CaMg2Cl6 (space group C2/m) / PET-OMat-S+D3(BJ) (machine-learned potential) / cell volume per atom: 24 A^3/atom
W, substitutional molybdenum impurity, 1 out of 32 / r²SCAN+SOC / mean density of states in a window of roughly ±0.4 eV centred on EF: 0.399 states/eV per atom
zinc-blende Si0.5Ge0.5 (space group F-43m), (110)-oriented surface, 9.8 Å slab, dangling bonds saturated with H / PW91 / electron affinity: 3.5 eV
BiGaO3 (space group R3c) / r²SCAN+rVV10 / cell volume per atom: 12 A^3/atom
behierite (BTaO4) / HSE06@PBE / computed band-gap energy: 5.6 eV
ordered Mg0.25Zn0.75O (space group Cm), (010)-oriented surface, 6.5 Å slab / LDA / electron affinity: 4.3 eV
2H-TaS2 (space group P63/mmc), nanosheet, 2-layer slab / PBE+D3(BJ) / cleaving energy: 0.6 J m-2
TaN, (10-10)-oriented slab, ~8 Å thick, outermost Ta replaced by Hf / GGA-PBEsol / ⟨dNN⟩: 2.158 Å / vertical distance between the top and bottom atoms: 6.540 Å / minimum distance d_min from a substitution site to any atom in the rest of the slab: 2.150 Å